r2SCAN gives As₂NiO₆ (P3̄1m, #162) a net magnetization of 0.00 Bohr magnetons per atom.
HSEsol gives LaSe₂Tl (Amm2, #38) a net magnetization of 0.00 Bohr magnetons per atom.
r2SCANh gives ClLaN₂Th (P3m1, #156) a net magnetization of 0.00 Bohr magnetons per atom.
r2SCAN predicts that EuLaO₄Sc (I4mm, #107) (remark: the magnetic order is undecided) has a net magnetization of 1.00 Bohr magnetons per atom.
r2SCAN+rVV10 gives MgPtTe (F4̄3m, #216) a net magnetization of 0.00 Bohr magnetons per atom.
r2SCAN gives FeAs (P4/nmm) a net magnetization of 0.00 Bohr magnetons per atom.
HSEsol gives BaHg₂O₄Sr (C2/m, #12) a net magnetization of 0.00 Bohr magnetons per atom.
PBE gives B₂CCo₂Y (I4/mmm, #139) a net magnetization of 0.00 Bohr magnetons per atom.
r2SCAN predicts that AuDySi (P6̄m2, #187) (remark: 4f moments left out) has a net magnetization of 0.00 Bohr magnetons per atom.
r2SCAN gives HgSnTeZr (P4/nmm, #129) a net magnetization of 0.00 Bohr magnetons per atom.
r2SCAN predicts that B₄Nb₂Sc (Immm, #71) has a net magnetization of 0.00 Bohr magnetons per atom.
r2SCAN gives GeLuV (I4/mmm, #139) a net magnetization of 0.15 Bohr magnetons per atom.
r2SCAN gives B₂Mn₂Y (I4/mmm, #139) a net magnetization of 0.00 Bohr magnetons per atom.
PBE gives BiCaLi (Pnma, #62) a net magnetization of 0.00 Bohr magnetons per atom.
r2SCAN gives GaIn₂Ni₃ (P6/mmm, #191) a net magnetization of 0.00 Bohr magnetons per atom.
PBE predicts that AlEu₂O₆Ta (I4/m, #87) has a net magnetization of 1.40 Bohr magnetons per atom.
r2SCAN+rVV10 predicts that K₂ReCl₆ (potassium hexachlororhenate) (P4/mmm, #123) has a net magnetization of 0.33 Bohr magnetons per atom.
r2SCAN predicts that Li2ZrN2 (P-3m1) has a net magnetization of 0.00 Bohr magnetons per atom.
r2SCAN gives Hf₄O₁₃Ta₂ (Ima2, #46) a net magnetization of 0.00 Bohr magnetons per atom.
PBE gives Al₄Ir₂Pt₂Sm₃ (Immm, #71) (remark: 4f moments left out) a net magnetization of 0.00 Bohr magnetons per atom.
PBE predicts that CaEu₃Pt₄ (Pmm2, #25) has a net magnetization of 0.00 Bohr magnetons per atom.
r2SCAN gives AgBiSr₂ (Fm3̄m, #225) a net magnetization of 0.00 Bohr magnetons per atom.
r2SCAN gives Cs₂NiPSb (P2₁/m, #11) a net magnetization of 0.00 Bohr magnetons per atom.
r2SCAN+rVV10 gives Cl₆K₂Th (P3̄, #147) a net magnetization of 0.00 Bohr magnetons per atom.